InGaAsP (space group R3m) was studied in r2SCAN+rVV10, where its lattice contribution to the thermal conductivity at room temperature, maximized over direction (Boltzmann equation, r2SCAN functional) equals 22.52 W/(m·K).
Within PBEsol, Reuss's bound at 300 K, Hf₃SnO₈ (space group No. 1) is found to have a BR (300 K, PBEsol) of 202.5 GPa.
Within Boltzmann equation in r2SCAN, Na2Sr2Si5O13 (space group P-1) (temperature: 300) is found to have a directionally averaged lattice contribution to the thermal conductivity at room temperature (DFT, r2SCAN) of 1.59 W/(m·K), a lattice thermal conductivity along the least conductive direction at room temperature (BTE, r2SCAN) of 1.12 W/(m·K), a max-to-min anisotropy ratio of the phonon thermal conductivity at room temperature from r²SCAN BTE calculations of 1.80, a mean fractional phonon linewidth at room temperature from r²SCAN Boltzmann transport calculations of 4.00 % and an off-diagonal fraction κOD/κL at room temperature (BTE, r2SCAN) of 41.00 %.
Within r2SCAN meta-GGA, the (100) surface of Cu2ZnMnTe4 (space group I-42m) is found to have a surface energy of 0.3 J/m².
MnAu (101) (space group No. 123) was studied in r2SCAN meta-GGA, where its work function equals 4.3 eV.
Within r2SCAN+rVV10, calcium cyanate (space group No. 9) is found to have a mean atomic volume of 11 Å³ per atom.
Within r2SCAN+rVV10, Nd₃MgO (space group No. 221) (remark: 4f moments left out) is found to have a magnetic moment per atom of 0.0 μB per atom.
Within HSE06 hybrid DFT, tokyoite (Ba₂MnV₂O₈(OH)) (remark: without scattering by spins) is found to have a HSE06 lattice thermal conductivity in the a direction at room temperature from the phonon BTE of 1.09 W/(m·K), a lattice thermal conductivity along the b axis at room temperature from the Boltzmann transport equation with HSE06 of 1.38 W/(m·K), a κL,c (300 K, BTE, HSE06) of 1.20 W/(m·K), a κL,avg (300 K, isotopically pure, BTE, HSE06) of 1.20 W/(m·K) and a lattice thermal conductivity (LTC) along the highest-LTC direction, HSE06-BTE, 300 K of 1.38 W/(m·K).